First-principles data

Formula; Space group; Method; Result
C11H18INO; P-1; r²SCAN+rVV10; "field gradient Vzz (O) -17.0 ×10²¹ V/m²; field gradient's asymmetry (O) 0.92; quadrupole coupling size (O) 10.5 MHz; highest NQR line (O) 2.82 MHz; field gradient Vzz (N) -1.88 ×10²¹ V/m²; field gradient's asymmetry (N) 0.21"
Ba2AuGe; Cmcm; DFT (r2SCAN); "field gradient Vzz (Ge) -12.3 ×10²¹ V/m²; field gradient's asymmetry (Ge) 0.63; quadrupole coupling size (Ge) 58.5 MHz; highest NQR line (Ge) 9.43 MHz"
CoCuGe; P4/nmm; DFT (r2SCAN); "field gradient Vzz (Co) 0.65 ×10²¹ V/m²; field gradient's asymmetry (Co) 0.00; quadrupole coupling size (Co) 6.61 MHz; highest NQR line (Co) 1.42 MHz; field gradient Vzz (Cu) -3.06 ×10²¹ V/m²; field gradient's asymmetry (Cu) 0.00"
BaAg2ZnF8; P-1; DFT (r2SCAN); "field gradient Vzz (Ag) -9.81 ×10²¹ V/m²; field gradient's asymmetry (Ag) 0.42; field gradient Vzz (Ba) 13.5 ×10²¹ V/m²; field gradient's asymmetry (Ba) 0.84; quadrupole coupling size (Ba) 77.3 MHz; highest NQR line (Ba) 42.9 MHz"
Tl3MnV2F9; P-3m1; r²SCAN+U; "field gradient Vzz (Mn) -0.079 ×10²¹ V/m²; field gradient's asymmetry (Mn) 0.00; quadrupole coupling size (Mn) 0.629 MHz; highest NQR line (Mn) 0.189 MHz; field gradient Vzz (V) 0.016 ×10²¹ V/m²; field gradient's asymmetry (V) 0.00"
Cu2SiS3; Imm2; DFT (r2SCAN); "field gradient Vzz (Cu) 1.81 ×10²¹ V/m²; field gradient's asymmetry (Cu) 0.40; quadrupole coupling size (Cu) 9.62 MHz; highest NQR line (Cu) 4.94 MHz; field gradient Vzz (Si) -3.96 ×10²¹ V/m²; field gradient's asymmetry (Si) 0.36"
NaCeIn2I6; R3; r²SCAN+U; "field gradient Vzz (Na) 0.106 ×10²¹ V/m²; field gradient's asymmetry (Na) 0.00; quadrupole coupling size (Na) 0.267 MHz; highest NQR line (Na) 0.134 MHz"
C16H12BrN; C2; r²SCAN+rVV10; "field gradient Vzz (N) -7.57 ×10²¹ V/m²; field gradient's asymmetry (N) 0.23; quadrupole coupling size (N) 3.74 MHz; highest NQR line (N) 3.02 MHz; field gradient Vzz (Br) 74.2 ×10²¹ V/m²; field gradient's asymmetry (Br) 0.06"
Ba2Ag3Ga4Al; P-4m2; DFT (r2SCAN); "field gradient Vzz (Ba) 3.07 ×10²¹ V/m²; field gradient's asymmetry (Ba) 0.31; quadrupole coupling size (Ba) 17.5 MHz; highest NQR line (Ba) 8.89 MHz; field gradient Vzz (Al) -1.01 ×10²¹ V/m²; field gradient's asymmetry (Al) 0.00"
Ba2SiS8O28; P21/c; DFT (r2SCAN); "field gradient Vzz (Ba) 4.88 ×10²¹ V/m²; field gradient's asymmetry (Ba) 0.79; quadrupole coupling size (Ba) 27.8 MHz; highest NQR line (Ba) 15.3 MHz; field gradient Vzz (Si) 1.08 ×10²¹ V/m²; field gradient's asymmetry (Si) 0.47"
NdZn2; Imma; DFT (r2SCAN); "field gradient Vzz (Zn) 2.78 ×10²¹ V/m²; field gradient's asymmetry (Zn) 0.24; quadrupole coupling size (Zn) 8.21 MHz; highest NQR line (Zn) 2.44 MHz"
HfRh4Zn2In; P4/mmm; DFT (r2SCAN); "field gradient Vzz (In) 0.45 ×10²¹ V/m²; field gradient's asymmetry (In) 0.00; quadrupole coupling size (In) 8.36 MHz; highest NQR line (In) 1.39 MHz"
La8Sb3Te4Se; R-3m; r²SCAN+rVV10; "field gradient Vzz (Sb) -1.25 ×10²¹ V/m²; field gradient's asymmetry (Sb) 0.81; quadrupole coupling size (Sb) 16.4 MHz; highest NQR line (Sb) 4.46 MHz; field gradient Vzz (Se) 1.07 ×10²¹ V/m²; field gradient's asymmetry (Se) 0.00"
Mg4ScNb3N8; R-3m; DFT (r2SCAN); "field gradient Vzz (Sc) -0.19 ×10²¹ V/m²; field gradient's asymmetry (Sc) 0.00; quadrupole coupling size (Sc) 1.02 MHz; highest NQR line (Sc) 0.218 MHz; field gradient Vzz (Nb) 2.95 ×10²¹ V/m²; field gradient's asymmetry (Nb) 0.54"
Cs2Ac2Ti3O10; I4/mmm; DFT (r2SCAN); "field gradient Vzz (Cs) 10.6 ×10²¹ V/m²; field gradient's asymmetry (Cs) 0.00; quadrupole coupling size (Cs) 0.876 MHz; highest NQR line (Cs) 0.188 MHz; field gradient Vzz (Ac) 2.15 ×10²¹ V/m²; field gradient's asymmetry (Ac) 0.00"
Sr5SbP2; I4/mcm; r²SCAN+rVV10; "field gradient Vzz (Sb) -2.56 ×10²¹ V/m²; field gradient's asymmetry (Sb) 0.00; quadrupole coupling size (Sb) 33.7 MHz; highest NQR line (Sb) 10.1 MHz; field gradient Vzz (P) -1.81 ×10²¹ V/m²; field gradient's asymmetry (P) 0.33"